compound & space group & system & theory & result & measured \\
\hline
TaFe$_{4}$Au intermetallic & F-43m & - & GGA-PBEsol & stiffness matrix element C44 127.3 GPa; highest spin moment of any atom 1.710 Bohr magnetons; Voigt-Reuss-Hill Poisson ratio ν$_{VRH}$ 0.288; v$_{L}$ (polycrystal) 5.497 km/s; polycrystalline transverse sound velocity 2.997 km/s; θ$_{D}$ from elastic constants 428.7 K & - \\
Au$_{6}$NiBi intermetallic & P4/mmm & - & PET-OMat-S (machine-learned potential) & stiffness matrix element C44 2.08 GPa; Voigt-Reuss-Hill Poisson ratio ν$_{VRH}$ 0.475; v$_{L}$ (polycrystal) 2.696 km/s; polycrystalline transverse sound velocity 0.590 km/s; θ$_{D}$ from elastic constants 75.69 K & - \\
In2SnAs & P63/mmc & - & MACE-MPA-0 (machine-learned potential) & stiffness matrix element C44 13.38 GPa; Voigt-Reuss-Hill Poisson ratio ν$_{VRH}$ 0.387; v$_{L}$ (polycrystal) 2.954 km/s; polycrystalline transverse sound velocity 1.271 km/s; θ$_{D}$ from elastic constants 143.5 K & - \\
Zr$_{3}$W$_{2}$ intermetallic & I4/mmm & - & PET-MAD-S 1.6 (machine-learned potential) & stiffness matrix element C44 20.12 GPa; Voigt-Reuss-Hill Poisson ratio ν$_{VRH}$ 0.424; v$_{L}$ (polycrystal) 3.289 km/s; polycrystalline transverse sound velocity 1.195 km/s; θ$_{D}$ from elastic constants 149.2 K & - \\
BaPbCl & R-3m & - & vdW-DF3-opt1 & stiffness matrix element C44 20.63 GPa; Voigt-Reuss-Hill Poisson ratio ν$_{VRH}$ 0.313 & - \\
Ge$_{2}$Si & I4/mmm & - & r²SCAN & stiffness matrix element C44 -6.04 GPa & - \\
Ir$_{7}$Co intermetallic & Fm-3m & - & HSE & stiffness matrix element C44 267.7 GPa; highest spin moment of any atom 2.428 Bohr magnetons; Voigt-Reuss-Hill Poisson ratio ν$_{VRH}$ 0.238; v$_{L}$ (polycrystal) 5.548 km/s; polycrystalline transverse sound velocity 3.252 km/s; θ$_{D}$ from elastic constants 446.9 K & - \\
scandium iron zinc germanide Sc$_{2}$FeZn$_{4}$Ge$_{2}$ & I4/mmm & - & MACE-MPA-0 (machine-learned potential) & stiffness matrix element C44 42.47 GPa; Voigt-Reuss-Hill Poisson ratio ν$_{VRH}$ 0.305; v$_{L}$ (polycrystal) 4.995 km/s; polycrystalline transverse sound velocity 2.644 km/s; θ$_{D}$ from elastic constants 339.5 K & - \\
ScAgZnAl intermetallic & F-43m & keeping the ScCuZnAl lattice & HSE12 & stiffness matrix element C44 91.00 GPa; Voigt-Reuss-Hill Poisson ratio ν$_{VRH}$ 0.327; v$_{L}$ (polycrystal) 5.760 km/s; polycrystalline transverse sound velocity 2.922 km/s; θ$_{D}$ from elastic constants 390.4 K & - \\
Hg$_{3}$Be$_{3}$SeTe$_{5}$ & P3m1 & - & GGA-PBEsol & stiffness matrix element C44 17.49 GPa; Voigt-Reuss-Hill Poisson ratio ν$_{VRH}$ 0.317; v$_{L}$ (polycrystal) 3.343 km/s; polycrystalline transverse sound velocity 1.732 km/s; θ$_{D}$ from elastic constants 192.1 K & - \\
Cd$_{3}$S$_{2}$Te & P6$_{3}$mc & - & SevenNet-0 (machine-learned potential) & stiffness matrix element C44 10.38 GPa; Voigt-Reuss-Hill Poisson ratio ν$_{VRH}$ 0.373; v$_{L}$ (polycrystal) 3.377 km/s; polycrystalline transverse sound velocity 1.518 km/s; θ$_{D}$ from elastic constants 165.2 K & - \\
ZrPtAl intermetallic & P-62m & - & PET-OMAD-S (machine-learned potential) & stiffness matrix element C44 79.42 GPa; Voigt-Reuss-Hill Poisson ratio ν$_{VRH}$ 0.390; v$_{L}$ (polycrystal) 4.450 km/s; polycrystalline transverse sound velocity 1.887 km/s; θ$_{D}$ from elastic constants 244.9 K & - \\
mercury tin selenide HgSnSe & P3m1 & - & GGA-PBEsol & stiffness matrix element C44 19.29 GPa; Voigt-Reuss-Hill Poisson ratio ν$_{VRH}$ 0.310; v$_{L}$ (polycrystal) 2.362 km/s; polycrystalline transverse sound velocity 1.239 km/s; θ$_{D}$ from elastic constants 138.7 K & - \\
NiAl intermetallic & R-3m & - & PET-OMat-S (machine-learned potential) & stiffness matrix element C44 56.67 GPa; Voigt-Reuss-Hill Poisson ratio ν$_{VRH}$ 0.328; v$_{L}$ (polycrystal) 6.029 km/s; polycrystalline transverse sound velocity 3.052 km/s; θ$_{D}$ from elastic constants 438.3 K & NiAl (Pm-3m): Poisson's ratio 0.313 (298 K) \\
In$_{5}$BAlP$_{7}$ & R3m & - & PET-MAD-S 1.6 (machine-learned potential) & stiffness matrix element C44 31.08 GPa; Voigt-Reuss-Hill Poisson ratio ν$_{VRH}$ 0.314; hardness (Vickers, empirical estimate) 4.676 GPa; v$_{L}$ (polycrystal) 5.164 km/s; polycrystalline transverse sound velocity 2.688 km/s; θ$_{D}$ from elastic constants 315.2 K & - \\
Hg3Zn4S5Se2 & R3m & - & MACE-MPA-0 (machine-learned potential) & stiffness matrix element C44 14.63 GPa; Voigt-Reuss-Hill Poisson ratio ν$_{VRH}$ 0.344; v$_{L}$ (polycrystal) 3.639 km/s; polycrystalline transverse sound velocity 1.774 km/s; θ$_{D}$ from elastic constants 206.1 K & - \\